hydroxylated monoclinic HfO2(-111), with 2.3 terminal OH and 2.3 bridging OH per nm², surface Hf atom (bonded to 6 O, and to O of the adsorbate; 1.8 Å below the adsorbate-free surface's top heavy atom) beside the adsorbed product of the step (O)2Hf(NEtMe)2* + H2O → (O)2Hf(NEtMe)(OH)* + HNEtMe (earlier: Hf(NEtMe)4 binds at O-H and loses NEtMe as HNEtMe, then the grafted group loses NEtMe as HNEtMe to another O-H), coverage 0.76 per nm²; r²SCAN ΔSCF on r²SCAN+rVV10 geometries (remark: its lab check passed, but had no case like this; the product may have lower forms; less sure for a transition metal in a compound); Hf 4f7/2 CLS relative to the substrate component 0.10 eV; Hf 4f7/2 initial-state shift vs. the substrate line 0.03 eV; final-state term of ΔE$_B$(Hf 4f7/2) relative to the substrate peak 0.07 eV